crystal, case, theory, V-C distance (center to ligand) [Å], V-O distance [Å], Cp-V-O angle [degrees]
gaseous VCp(OH), name: (cyclopentadienyl)(hydroxo)vanadium, ωB97X-D3(BJ), 2.273, 1.806, 180